DFT results

Within r2SCAN, a Ga substitutional on Si complexed with H at an interstitial site in 4H-SiC (4H polytype, 0 charge state, Si site with 4 C neighbors at 1.89–1.90 Å) (remark: such values missed their lab check) is found to have a C 1s ΔBE (initial state, defective minus perfect crystal, 2-atom average at 3.2 Å from the defect center) of 0.08 eV, a Si 2p binding energy shift relative to defect-free bulk in the initial-state approximation (single atom 3.3 Å from the defect centre) of -0.07 eV, a Si 2p ΔBE (initial state, defective minus perfect crystal, 2-atom average at 3.4 Å from the defect center) of -0.11 eV, a Si 2p ΔBE (initial state, defective minus perfect crystal, 2-atom average at 3.6 Å from the defect center) of -0.08 eV and a C 1s binding energy shift relative to defect-free bulk in the initial-state approximation (single atom 5.1 Å from the defect centre) of -0.11 eV.